Computed values

## rhombohedral Hf<sub>2</sub>CrN [R-3m, no. 166]
PBEsol results
bulk modulus B<sub>0</sub>: 163 GPa

## cubic GaY<sub>2</sub>Ag [Fm-3m, no. 225]
r2SCAN results
bulk modulus B<sub>0</sub>: 73 GPa